Relaxed structures from a DFT study of a neutral Y atom on Al's site in clean AlN(000-1)-2×2 with Al adatoms

They can include metastable forms and reference structures, such as a clean host or a free molecule. Learned potentials proposed many of the starting structures, and made any amorphous part.

A slab (Al62H18N63Y), relaxed in r2SCAN+rVV10 with the first 45 atoms held:
144
Lattice="10.7519 0 0 -5.3759 9.3114 0 0 0 27.5" pbc="T T F"
H 3.158 0.852 6
H 8.435 2.309 6
H -0.841 3.047 6
H -2.218 3.955 6
H 3.059 5.413 6
H 4.535 6.151 6
H 3.158 7.059 6
H -2.317 8.517 6
H -0.841 9.255 6
N 3.584 0 6.337
N -1.792 3.104 6.337
N 3.584 6.208 6.337
H 8.96 0 6.707
H 0.896 1.552 6.707
H 6.272 1.552 6.707
H 3.584 3.104 6.707
H 0.896 4.656 6.707
H 6.272 4.656 6.707
H -1.792 6.208 6.707
H -4.48 7.76 6.707
H 0.896 7.76 6.707
Al 3.584 0 8.287
Al 8.96 0 8.287
Al 0.896 1.552 8.287
Al 6.272 1.552 8.287
Al -1.792 3.104 8.287
Al 3.584 3.104 8.287
Al 0.896 4.656 8.287
Al 6.272 4.656 8.287
Al -1.792 6.208 8.287
Al 3.584 6.208 8.287
Al -4.48 7.76 8.287
Al 0.896 7.76 8.287
N 1.792 0 8.875
N 7.168 0 8.875
N -0.896 1.552 8.875
N 4.48 1.552 8.875
N 1.792 3.104 8.875
N 7.168 3.104 8.875
N -0.896 4.656 8.875
N 4.48 4.656 8.875
N -3.584 6.208 8.875
N 1.792 6.208 8.875
N -0.896 7.76 8.875
N 4.48 7.76 8.875
Al 4.488 1.536 10.746
Al 1.779 3.104 10.731
Al 4.487 4.67 10.739
Al 1.797 0.003 10.772
Al 9.848 1.555 10.765
Al 7.166 3.103 10.772
Al -0.901 4.653 10.771
Al -3.581 6.215 10.756
Al 1.798 6.202 10.773
Al -0.894 7.759 10.765
Al 4.483 7.761 10.771
Al 1.793 9.308 10.756
N 3.587 3.104 11.217
N 8.959 0.002 11.383
N 6.277 1.548 11.4
N 0.889 1.552 11.389
N 8.954 3.102 11.398
N 0.894 4.654 11.403
N 6.274 4.661 11.389
N -1.791 6.211 11.383
N 3.587 6.208 11.406
N -4.476 7.765 11.394
N 0.898 7.754 11.384
N -1.79 9.305 11.404
Al 8.953 0.004 13.271
Al 0.814 1.535 13.274
Al 6.321 1.5 13.295
Al 8.939 3.104 13.29
Al 0.818 4.672 13.297
Al 6.328 4.718 13.273
Al -1.791 6.216 13.271
Al 3.609 6.283 13.3
Al 0.905 7.744 13.267
Al -4.47 7.778 13.287
Al -1.772 9.243 13.299
Y 3.572 3.124 13.393
N 1.793 0.034 13.909
N 9.803 1.54 13.91
N 7.138 3.12 13.909
N -0.956 4.671 13.886
N -3.547 6.248 13.909
N 1.797 6.198 13.912
N -0.863 7.71 13.914
N 4.498 7.819 13.886
N 1.819 9.258 13.912
N 4.612 1.324 13.976
N 1.49 3.089 14.011
N 4.644 4.909 14.012
Al 1.778 0.018 15.805
Al 4.517 1.488 15.812
Al -0.897 1.553 15.8
Al 1.697 3.095 15.848
Al 7.159 3.125 15.805
Al -0.912 4.667 15.76
Al 4.535 4.733 15.849
Al -3.585 6.209 15.8
Al 1.78 6.229 15.812
Al -0.879 7.748 15.804
Al 4.479 7.779 15.76
Al 1.793 9.291 15.803
N 3.575 3.119 16.245
N 8.956 0.009 16.371
N 6.311 1.552 16.374
N -1.794 3.107 16.358
N 0.876 4.688 16.385
N -1.798 6.216 16.371
N 3.566 6.241 16.384
N -4.481 7.763 16.358
N -1.811 9.278 16.374
N 0.875 1.536 16.587
N 6.296 4.666 16.587
N 0.892 7.768 16.568
Al 3.627 3.029 18.136
Al 3.626 0.091 18.22
Al 6.172 1.561 18.22
Al -1.741 3.207 18.218
Al 0.764 4.679 18.232
Al -1.745 6.118 18.224
Al 3.63 6.333 18.232
Al 6.158 7.766 18.218
Al 3.638 9.226 18.224
Al 0.887 1.548 18.56
Al 6.28 4.662 18.56
Al 0.891 7.769 18.564
N 4.466 1.575 18.713
N -0.912 4.662 18.812
N 4.483 7.777 18.812
N 1.853 3.216 18.932
N 4.353 4.659 18.932
N 7.225 0.115 18.99
N 9.728 1.562 18.984
N 7.227 3.002 18.989
N 1.85 6.107 18.994
N -3.528 6.323 18.985
N -1.024 7.768 18.99
N -3.526 9.209 18.989
Al 8.065 1.56 19.802
Al 2.695 4.643 19.766
Al -2.695 7.763 19.802
